DFT results

[r2SCAN+rVV10] bare Ru(0001), reaction [C5H7O2]* + Ru(cymene)(chd) → [C5H7O2]Ru(cymene)* + chd (Ru(cymene)(chd) = (1,3-cyclohexadiene)(p-cymene)ruthenium) at a full inhibitor layer of acetylacetone (enol) (bound by Hacac → C5H7O2* + ½ H2; 2.5 per nm²), 1.57 nm² cell (remark: not checked against measurements; other bonds change too): net reaction energy with reactants and products at infinite separation = 2.12 eV
[rev-vdW-DF2] scission of surface-bound Al(CH3)F into surface-bound AlF and CH3 on Mo(321) (remark: this method puts whole depositions too far uphill): reaction energy for separately adsorbed reactants and products = -0.59 eV
[HSE06-D3(BJ)//r2SCAN+rVV10] a-HfO2 with an OH site density of 6.7 sites/nm², reaction O-H* + HfCpCl3 → O-Hf(C5H5)Cl2* + HCl (HfCpCl3 = trichloro(cyclopentadienyl)hafnium) at a full inhibitor layer of bis(dimethylamino)dimethylsilane (bound by SiMe2(NMe2)2 + H* → SiC4H12N* + C2H7N; 1.7 per nm²), in-plane cell area 1.19 nm² (remark: not checked against measurements; one patch of a glass that a learned potential made): net reaction energy with reactants and products at infinite separation = 0.73 eV
[rev-vdW-DF2] F loss from SiF3* to give SiF2* and F* on Si-terminated C49-TiSi2(021) (a axis shortest, b axis longest) (remark: not checked against measurements): reaction energy for separately adsorbed reactants and products = 0.12 eV